We ran DFT-r2SCAN on beta-PbO2 and found that its Fermi-level DOS projected onto Pb 6s orbitals (per eV per Pb atom) is 0.004, its Fermi-level DOS projected onto Pb 6p orbitals (per eV per Pb atom) is 0.001 and its Fermi-level DOS projected onto O 2p orbitals (per eV per O atom) is 0.060.
When Ga9Ir3Sc2 (Cmcm, No. 63) is calculated with DFT-r2SCAN, the Fermi-level DOS projected onto Sc 3d orbitals (per eV per Sc atom) is 0.54, the Fermi-level DOS projected onto Ir 5d orbitals (per eV per Ir atom) is 0.29, the Fermi-level DOS projected onto Ga 4s orbitals (per eV per Ga atom) is 0.025 and the Fermi-level DOS projected onto Ga 4p orbitals (per eV per Ga atom) is 0.16.
We ran DFT-r2SCAN on In4Au2YCa (Amm2, No. 38) and found that its Fermi-level DOS projected onto Ca 3d orbitals (per eV per Ca atom) is 0.22, its Fermi-level DOS projected onto Y 4d orbitals (per eV per Y atom) is 0.60, its Fermi-level DOS projected onto Au 5d orbitals (per eV per Au atom) is 0.047, its Fermi-level DOS projected onto In 5s orbitals (per eV per In atom) is 0.033 and its Fermi-level DOS projected onto In 5p orbitals (per eV per In atom) is 0.18.
When PtTe2 (Pnma, No. 62) is calculated with r2SCAN+rVV10, the Fermi-level DOS projected onto Pt 5d orbitals (per eV per Pt atom) is 0.30, the Fermi-level DOS projected onto Te 5s orbitals (per eV per Te atom) is 0.035 and the Fermi-level DOS projected onto Te 5p orbitals (per eV per Te atom) is 0.34.
When ScZr2Ti2 (P4/mbm) is calculated with DFT-r2SCAN, the Fermi-level DOS projected onto Sc 3d orbitals (per eV per Sc atom) is 0.83, the Fermi-level DOS projected onto Zr 4d orbitals (per eV per Zr atom) is 1.10 and the Fermi-level DOS projected onto Ti 3d orbitals (per eV per Ti atom) is 1.07.
When Ti4GeC2Bi (P-6m2, No. 187) is calculated with DFT-r2SCAN, the Fermi-level DOS projected onto Ti 3d orbitals (per eV per Ti atom) is 0.86, the Fermi-level DOS projected onto Ge 4s orbitals (per eV per Ge atom) is 0.024, the Fermi-level DOS projected onto Ge 4p orbitals (per eV per Ge atom) is 0.31, the Fermi-level DOS projected onto C 2p orbitals (per eV per C atom) is 0.055, the Fermi-level DOS projected onto Bi 6s orbitals (per eV per Bi atom) is 0.044 and the Fermi-level DOS projected onto Bi 6p orbitals (per eV per Bi atom) is 0.32.
When ε-TiH2 is calculated with DFT-r2SCAN, the Fermi-level DOS projected onto Ti 3d orbitals (per eV per Ti atom) is 0.84 and the Fermi-level DOS projected onto H 1s orbitals (per eV per H atom) is 0.001.
We ran DFT-r2SCAN on PdRh3B2 (C2/m, No. 12) and found that its Fermi-level DOS projected onto Rh 4d orbitals (per eV per Rh atom) is 0.84, its Fermi-level DOS projected onto Pd 4d orbitals (per eV per Pd atom) is 0.45 and its Fermi-level DOS projected onto B 2p orbitals (per eV per B atom) is 0.17.
When InPtCa4 (C2/c, No. 15) is calculated with DFT-r2SCAN, the Fermi-level DOS projected onto Ca 3d orbitals (per eV per Ca atom) is 0.46, the Fermi-level DOS projected onto Pt 5d orbitals (per eV per Pt atom) is 0.086, the Fermi-level DOS projected onto In 5s orbitals (per eV per In atom) is 0.023 and the Fermi-level DOS projected onto In 5p orbitals (per eV per In atom) is 0.77.
We ran DFT-r2SCAN on Ga2La4C (I4/mmm, No. 139) and found that its Fermi-level DOS projected onto La 5d orbitals (per eV per La atom) is 0.12, its Fermi-level DOS projected onto La 4f orbitals (per eV per La atom) is 0.015, its Fermi-level DOS projected onto Ga 4s orbitals (per eV per Ga atom) is 0.001, its Fermi-level DOS projected onto Ga 4p orbitals (per eV per Ga atom) is 0.096 and its Fermi-level DOS projected onto C 2p orbitals (per eV per C atom) is 0.052.
We ran DFT-r2SCAN on SnRhPt2 (P4/mmm, No. 123) and found that its Fermi-level DOS projected onto Pt 5d orbitals (per eV per Pt atom) is 0.69, its Fermi-level DOS projected onto Rh 4d orbitals (per eV per Rh atom) is 1.16, its Fermi-level DOS projected onto Sn 5s orbitals (per eV per Sn atom) is 0.008 and its Fermi-level DOS projected onto Sn 5p orbitals (per eV per Sn atom) is 0.014.
When Ag5MgS4 (Immm) is calculated with DFT-r2SCAN, the Fermi-level DOS projected onto Ag 4d orbitals (per eV per Ag atom) is 0.19 and the Fermi-level DOS projected onto S 3p orbitals (per eV per S atom) is 0.66.
When SrPd6Cu6 (Immm) is calculated with DFT-r2SCAN, the Fermi-level DOS projected onto Sr 4d orbitals (per eV per Sr atom) is 0.26, the Fermi-level DOS projected onto Pd 4d orbitals (per eV per Pd atom) is 0.25 and the Fermi-level DOS projected onto Cu 3d orbitals (per eV per Cu atom) is 0.089.
We ran DFT-r2SCAN on Zr6AuZn5 (Immm) and found that its Fermi-level DOS projected onto Zr 4d orbitals (per eV per Zr atom) is 1.00, its Fermi-level DOS projected onto Au 5d orbitals (per eV per Au atom) is 0.43 and its Fermi-level DOS projected onto Zn 3d orbitals (per eV per Zn atom) is 0.009.
We ran DFT-r2SCAN on Ag2ZrSc3 (P4/mmm, No. 123) and found that its Fermi-level DOS projected onto Sc 3d orbitals (per eV per Sc atom) is 0.90, its Fermi-level DOS projected onto Zr 4d orbitals (per eV per Zr atom) is 1.20 and its Fermi-level DOS projected onto Ag 4d orbitals (per eV per Ag atom) is 0.052.
We ran DFT-r2SCAN on ZnRh4Fe3 (R-3m, No. 166) and found that its Fermi-level DOS projected onto Fe 3d orbitals (per eV per Fe atom) is 0.53, its Fermi-level DOS projected onto Rh 4d orbitals (per eV per Rh atom) is 0.14 and its Fermi-level DOS projected onto Zn 3d orbitals (per eV per Zn atom) is 0.005.
We ran DFT-r2SCAN on Al4Au3Ba (P4/mmm, No. 123) and found that its Fermi-level DOS projected onto Ba 5d orbitals (per eV per Ba atom) is 0.56, its Fermi-level DOS projected onto Au 5d orbitals (per eV per Au atom) is 0.079 and its Fermi-level DOS projected onto Al 3p orbitals (per eV per Al atom) is 0.38.
When Rh2Sr3P (R-3c, No. 167) is calculated with DFT-r2SCAN, the Fermi-level DOS projected onto Sr 4d orbitals (per eV per Sr atom) is 0.24, the Fermi-level DOS projected onto Rh 4d orbitals (per eV per Rh atom) is 0.61 and the Fermi-level DOS projected onto P 3p orbitals (per eV per P atom) is 0.55.
We ran DFT-r2SCAN on Pt3IrSi4 (Pm, No. 6) and found that its Fermi-level DOS projected onto Ir 5d orbitals (per eV per Ir atom) is 0.27, its Fermi-level DOS projected onto Pt 5d orbitals (per eV per Pt atom) is 0.19 and its Fermi-level DOS projected onto Si 3p orbitals (per eV per Si atom) is 0.14.
When AlB2-type HfB2 (P6/mmm, No. 191) is calculated with DFT-r2SCAN, the Fermi-level DOS projected onto Hf 5d orbitals (per eV per Hf atom) is 0.19 and the Fermi-level DOS projected onto B 2p orbitals (per eV per B atom) is 0.035.
When NiV3C (P21/m, No. 11) is calculated with DFT-r2SCAN, the Fermi-level DOS projected onto V 3d orbitals (per eV per V atom) is 0.96, the Fermi-level DOS projected onto Ni 3d orbitals (per eV per Ni atom) is 0.61 and the Fermi-level DOS projected onto C 2p orbitals (per eV per C atom) is 0.067.
We ran r2SCAN+rVV10 on BiLa3PN (P21/m, No. 11) and found that its Fermi-level DOS projected onto La 5d orbitals (per eV per La atom) is 0.024, its Fermi-level DOS projected onto La 4f orbitals (per eV per La atom) is 0.006, its Fermi-level DOS projected onto Bi 6s orbitals (per eV per Bi atom) is 0.00, its Fermi-level DOS projected onto Bi 6p orbitals (per eV per Bi atom) is 0.083, its Fermi-level DOS projected onto P 3p orbitals (per eV per P atom) is 0.015 and its Fermi-level DOS projected onto N 2p orbitals (per eV per N atom) is 0.005.
We ran DFT-r2SCAN on Mn5GeB2 (I4/mcm, No. 140) and found that its Fermi-level DOS projected onto Mn 3d orbitals (per eV per Mn atom) is 0.76, its Fermi-level DOS projected onto Ge 4s orbitals (per eV per Ge atom) is 0.019, its Fermi-level DOS projected onto Ge 4p orbitals (per eV per Ge atom) is 0.23 and its Fermi-level DOS projected onto B 2p orbitals (per eV per B atom) is 0.11.
We ran DFT-r2SCAN on CuPtLa2As2O2 (P-4m2, No. 115) and found that its Fermi-level DOS projected onto O 2p orbitals (per eV per O atom) is 0.040.